Computed values

With PBEsol ΔSCF on r2SCAN+rVV10 geometries, we obtain for a surface Hf atom (bonded to 6 O, and to As of the adsorbate; 1.1 Å below the adsorbate-free surface's top heavy atom) beside intact adsorbed AsH3 on monoclinic HfO₂(001) hydroxylated to 7.6 bridged OH groups/nm² (0.95 nm⁻² coverage) (remark: its lab check passed, but had no case like this; its calibration, in a metal, may not carry over; less sure for a transition metal in a compound) a core-level Hf 4f7/2 binding energy (from the vacuum level of the adsorbate-free surface, calibrated to one measured line) of 20.97 eV.